[DFT-HSE06] vanadium(IV) sulfide (VS2) (space group No. 190): calculated band gap = 0.9 eV